Simulation summary

AlF₂I(ads) → AlFI(ads) + F(ads) on Al-terminated Al₃Ta(110) was studied in RPBE//rev-vdW-DF2 (remark: this method puts whole depositions too far uphill), where its reaction energy relative to isolated adsorbed species, without coadsorbate interactions equals 0.69 eV.

the gas-phase dissociation N2F2⁻ (in loosely held pieces) → NF⁻ + NF (parent molecule: difluorodiazene) was studied in ωB97M-V//ωB97X-D3(BJ) (remark: not checked against measurements), where its E_diss at 0 K equals 6.71 eV.

Within binary-encounter-Bethe (BEB) theory on Hartree-Fock orbitals with an ωB97M-V threshold, gaseous RuOF4 (name: tetrafluorooxoruthenium) (remark: not checked against measurements; its ionization threshold is unsure; Hartree-Fock's electronic state may differ from DFT's) is found to have a Maxwellian-averaged ionization rate coefficient at an electron temperature of 2 eV of 1.7e-17 m³/s, a Maxwellian-averaged ionization rate coefficient at an electron temperature of 3 eV of 2.6e-16 m³/s, a Maxwellian-averaged ionization rate coefficient at an electron temperature of 5 eV of 3.2e-15 m³/s and a Maxwellian-averaged ionization rate coefficient at an electron temperature of 10 eV of 2.9e-14 m³/s.

The reaction MoF6 → MoF4* + F* + F* (in which further bonds part too) on bare (110) face of molybdenum (in-plane cell area 1.12 nm², pressure of the gas 10 Pa) was studied in transition-state theory on r²SCAN+rVV10 (remark: this method missed its lab check on sticking probabilities; other bonds change too; with estimated vibrations), where its log₁₀ of the net reaction rate per surface site (s⁻¹) at 150 °C, side reactions ignored equals 4.2, its log₁₀ of the net reaction rate per surface site (s⁻¹) at 250 °C, side reactions ignored equals 4.2, its log₁₀ of the net reaction rate per surface site (s⁻¹) at 350 °C, side reactions ignored equals 4.2 and its log₁₀ of the net reaction rate per surface site (s⁻¹) at 450 °C, side reactions ignored equals 4.1.

Br-atom loss on electron ionization of gaseous MoCl₂Br₃ (products: MoCl₂Br₂⁺ + Br + 2 e⁻) was studied in r²SCAN-D4//ωB97X-D3(BJ) (remark: not checked against measurements), where its thermochemical threshold at 0 K equals 9.84 eV.

The reaction Ru(EtCp)(NC4H4) → Ru(NC4H4)* + EtCp* (Ru(EtCp)(NC4H4) = (ethylcyclopentadienyl)(pyrrolyl)ruthenium) on Cu native-oxide surrogate, Cu₂O(100) with 5.6 bridging OH per square nanometer (in-plane cell area 1.43 nm², pressure of the gas 10 Pa) was studied in transition-state theory on rev-vdW-DF2//r²SCAN+rVV10 (remark: this method missed its lab check on sticking probabilities; the product can fall back, so it assumes a further step that takes 1 s; with estimated vibrations), where its log₁₀ of the net reaction rate per surface site (s⁻¹) at 150 °C, side reactions ignored equals -32.3, its log₁₀ of the net reaction rate per surface site (s⁻¹) at 250 °C, side reactions ignored equals -28.3, its log₁₀ of the net reaction rate per surface site (s⁻¹) at 350 °C, side reactions ignored equals -26.1 and its log₁₀ of the net reaction rate per surface site (s⁻¹) at 450 °C, side reactions ignored equals -24.5.

A carbon-on-cadmium substitution (C_Cd) in zinc-blende cadmium sulphide was studied in HSE06, where its trap level Et − Ev (+2/+1) equals 1.13 eV, its trap depth Ec − Et (+2/+1) equals 0.98 eV, its trap level Et − Ev (+1/0) equals 1.70 eV and its trap depth Ec − Et (+1/0) equals 0.40 eV.

H₂O(ads) → OH(ads) + H(ads) on Ru(0001) at an O precoverage of 7.9 nm⁻² (slab cell with a surface area of 1.02 nm²) was studied in r²SCAN+rVV10//rev-vdW-DF2 (remark: the same calculation in rev-vdW-DF2 missed its lab check on clean surfaces' barriers), where its barrier height from the adsorbed reactant to the transition state equals 1.25 eV, its activation energy of the reverse reaction from the separately adsorbed products equals 0.74 eV, its ETS − E(gas-phase reactant) equals 0.30 eV and its ETS(covered) − ETS(clean), both relative to the gas phase equals 0.18 eV.

Interstitial Cl in alpha-Ga2O3 (R-3c) was studied in DD-RSH-CAM (remark: the guest may have taken a host atom's site), where its dNN(Cl–Ga) at q = -1 equals 2.21 angstrom.

Within PBE0-D3(BJ)/SMD//B3LYP-D4 with 12 explicit outer waters, [Sb(OH)₃](aq) + H₄SiO₄ ⇌ [Sb(H₃SiO₄)(OH)₂(H₂O)](aq) (ligand, in any protonation state: silicate) (remark: not checked against measurements, and ωB97M-V/SMD's mean absolute error on binding constants is 1.8 log units) is found to have a log10 equilibrium constant (25 °C) of -2.1.

Within HSE06//r²SCAN+rVV10, the removal of one surface atom as GaBr3(g) on surface of amorphous InGaZnO₄, initially clean, on which O atoms at an areal density of 1.7 nm⁻² have each been replaced with 2 Br (1.16 nm² slab cell) (remark: not checked against measurements; an upper bound; one patch of a glass that a learned potential made) is found to have a lowest removal energy found among the sites, with any ligands supplied by the surface of 4.87 eV.

The reaction AlEt3 → C6H14Al* + H* (by C-H scission; AlEt3 = triethylaluminium) on bare (111) face of copper (in-plane cell area 0.88 nm²) was studied in r²SCAN+rVV10 (remark: crowded by its periodic images), where its atoms-in-molecules (AIM) charge of the reacting Cu atom at the transition state equals 0.18 e, its atoms-in-molecules (AIM) charge of the reacting C atom at the transition state equals -0.79 e and its atoms-in-molecules (AIM) charge of the reacting H atom at the transition state equals -0.26 e.

Within r2SCAN, tantalum-doped SnO₂ (P42/mnm) with [Ta_Sn] = 5.7×10²⁰ cm⁻³ (2.08% of that sublattice) (regularly spaced neutral dopants, constrained to the pristine r2SCAN cell, no SO coupling) (remark: not checked against measurements) is found to have a mean energy of the lowest Ta d level in the conduction band (above the valence band edge) of 3.27 eV, a bottom of the lowest Ta d level in the conduction band (above the valence band edge) of 3.18 eV, a top of the lowest Ta d level in the conduction band (above the valence band edge) of 3.43 eV, a filling of the lowest Ta d level in the conduction band of 0.0 % and a share on Ta of the lowest Ta d level in the conduction band of 52 %.

The reaction C4H10N* + H2O → BuNH2 + OH* at a full inhibitor layer of butylamine (bound by BuNH2 + OH* → C4H10N* + H2O; 4.2 per nm²) on amorphous HfO₂ surface bearing 6.7 OH groups per nm² (in-plane cell area 1.19 nm²) was studied in r²SCAN+rVV10 (remark: one patch of a glass that a learned potential made), where its length of the new O-Hf bond in the product equals 2.22 angstrom.

The reaction O-H* + Mo(NMe2)4 → O-Mo(NMe2)3* + HNMe2 (Mo(NMe2)4 = tetrakis(dimethylamido)molybdenum) at a full inhibitor layer of (dimethylamino)trimethylsilane (bound by SiMe3(NMe2) + H* → SiC3H9* + C2H7N; 2.7 per nm²), less one molecule per cell, on amorphous Al₂O₃ surface bearing 7.2 OH groups per nm² (in-plane cell area 1.11 nm²) was studied in optB88-vdW//r²SCAN+rVV10 (remark: not checked against measurements; one patch of a glass that a learned potential made; the slab has a lower form), where its energy of the adsorbed products relative to the separated reactants equals -0.98 eV and its overall reaction energy, separated reactants to separated products equals -0.72 eV.

Within r2SCAN, an In atom (bonded to 6 O; 3.44 Å from the defect) at interstitial H (charge +1; as a hydroxyl; nearest metals Zn at 2.4 Å, Zn at 2.4 Å, Zn at 2.5 Å, Zn at 2.7 Å and Zn at 2.8 Å) in non-crystalline In–Ga–Zn oxide with [In]:[Ga]:[Zn] = 1:1:4 (remark: not checked against measurements; a learned potential made the glass; without the cell's charged background, about 0.2 eV higher per unit of positive charge; with the core hole its sign may differ) is found to have a ΔEB(In 1s, initial state) with respect to the pristine-film In average of 0.37 eV and an In 1s binding energy shift without final-state effects, relative to the same atom in the absence of the defect of 0.00 eV.

An In atom (with a share of the trapped electrons; neighbours O at 2.15, 2.17, 2.51 and 2.52 Å; nearest metal In at 3.09 Å; 1.71 Å from the defect) at an O vacancy (charge 0; the missing O was bonded to 3 In; nearest metals In at 1.7 Å, In at 2.1 Å, In at 2.3 Å, In at 3.3 Å and In at 4.0 Å) in amorphous In₂O₃ was studied in r2SCAN (remark: a learned potential made the glass; the structure isn't a minimum in HSE06; it may ionize in a larger cell), where its sphere-projected s population difference for the same atom (defective minus defect-free) equals 0.16.

the third intermediate in the aqueous cleavage of the Si-N bond of Si(NH2)F2-NHSiH3 (a cluster model of silicon nitride) by water (3 further explicit waters, in pure water, associative path; at this point: adduct) was studied in B3LYP-D4/C-PCM, where its Si–N(leaving group) distance equals 1.719 angstrom, its Si–O bond distance (new bond) equals 1.661 angstrom and its angle between the newly bound group and the leaving group at the reaction center equals 124 °.

an isolated neutral Ar–Sn atom pair (sign convention: + for a positive Sn end, state: lowest found) was studied in scalar-relativistic r²SCAN, where its μ(R = 1.2 Å) equals -4.45 D, its μ(R = 1.3 Å) equals -4.86 D, its μ(R = 1.4 Å) equals -5.03 D, its μ(R = 1.5 Å) equals -5.02 D, its μ(R = 1.6 Å) equals -4.89 D and its μ(R = 1.8 Å) equals -4.37 D.

An O atom (bonded to 3 In and 1 Zn; to 2 In and 1 Zn without the defect; 2.65 Å from the defect) at an O vacancy (charge +2; the missing O was bonded to 2 In and 2 Zn; nearest metals In at 2.2 Å, Zn at 2.3 Å, Zn at 2.4 Å, In at 2.6 Å and Zn at 3.4 Å) in In-Zn-O in the amorphous phase (In:Zn at. ratio 1:2) was studied in HSE06 on r²SCAN geometries (remark: such values missed their lab check; a learned potential made the glass; includes a lasting rearrangement of the glass), where its nuclear quadrupole coupling constant C_Q of ¹⁷O equals -2.38 MHz.

An F atom (bonded to Ir of the surface; one of 2 alike) of reacted NF3 (split into FN (on Ir) and 2 × F (on Ir)) on adsorbate-free Ir (111) facet (coverage 0.98 × 10¹⁴ cm⁻²) was studied in PBEsol ΔSCF on r²SCAN+rVV10 geometries (remark: its lab check passed, but had no case like this; other products may be lower), where its F 1s core-level binding energy relative to EF (calibrated against one experimental peak) equals 681.95 eV.

Within rev-vdW-DF2, acetylacetonate release SiH₃OC(CH₃)(CHC(CH₃)(O))* → acac* + SiH₃* on mixed Co/Si-terminated CoSi(100) (acac: acetylacetonate) (remark: not checked against measurements; a lower, chelated state may have been missed) is found to have a reaction energy relative to isolated adsorbed species, without coadsorbate interactions of 0.14 eV.

Within r²SCAN + T-matrix and Boltzmann transport, a palladium-on-gallium substitution (Pd_Ga) in ZB gallium arsenide (N_defect = 1e20 cm^-3, charge state -1, free-carrier scattering omitted) (remark: this method missed its lab check on dopants that give free carriers; rough, as its electronic state depends on the k-points; rough, as an atom is too loosely held to be harmonic; sensitive to a small gap between the defect's levels) is found to have an average mass-only phonon-defect scattering rate at 0.5 THz of 0.0032 ns⁻¹, an average mass-only phonon-defect scattering rate at 1 THz of 0.068 ns⁻¹, an average mass-only phonon-defect scattering rate at 1.5 THz of 0.68 ns⁻¹, an average mass-only phonon-defect scattering rate at 2 THz of 7.0 ns⁻¹, an average mass-only phonon-defect scattering rate at 3 THz of 6.9 ns⁻¹ and an average mass-only phonon-defect scattering rate at 4 THz of 1.4 ns⁻¹.

A gallium vacancy defect paired with a germanium-on-gallium substitution (Vac_Ga–Ge_Ga) in wurtzite gallium nitride (charge +1, spin 3/2, about C1 symmetry, nucleus: Ga with 4 N at 1.93 to 1.94 Å, 1.94 Å from the atom with the most spin) was studied in HSE06 (remark: the ground state is unsure; the isotropic part lacks core polarization), where its isotropic hyperfine parameter a(⁶⁹Ga) equals -32.8 MHz and its ⁶⁹Ga anisotropic hyperfine parameter b (A∥ = a + 2b) equals 1.04 MHz.